First-principles data

* Ni occupying Al sites at the (211) twin boundary of θ-CuAl₂, most stable site, solute coverage of 1 atom per 0.74 nm²: DFT-r2SCAN shortest Ni-Al distance from the solute 2.47 Å, shortest Ni-Cu distance from the solute 2.48 Å, Voronoi volume of the Ni solute 13.6 Å³